1. tetragonal Y2Sc2Cu4O4Te3Se (I4mm, No. 107): DFT (PBEsol) mean electron mass 1.20 m_e